## MgK2SnS4 (P-42m)
r2SCAN0 results
calculated band gap: 3.34 eV

## Al2Br3I3 (#174), pressure: 3 GPa
rev-vdW-DF2 results
volume: 31.1 Å³/atom

## Zn5SeTe4 (#119)
Stillinger-Weber (force field) results
elastic constant C44: 27.59 GPa
Poisson's ratio (Hill average): 0.324
longitudinal speed of sound in a polycrystal: 4.034 km/s
transverse speed of sound in a polycrystal: 2.059 km/s
elastic Debye temperature: 228.4 K

## HfAl2SrO6 (#155)
DFT-r2SCAN results
electron effective mass: 0.72 m_e

## S (#154), pressure: 1.5 GPa
r2SCAN+D3(BJ) results
electron effective mass: 0.54 m_e

## La4NbAs2Te (P2/m), on the lattice of La4SbAs2Te
DFT-HSE06 results
remark: doubtful: the run may have ended in a false, metastable or unconverged electronic or spin state
bulk modulus: 50 GPa

## Sn2Ru2Sr (#139)
DFT (LDA) results
formation energy: -0.19 eV/atom

## C14H10N4 (#2)
r2SCAN+D4 results
remark: doubtful
hole mass (harmonic mean over directions): 2.611 m_e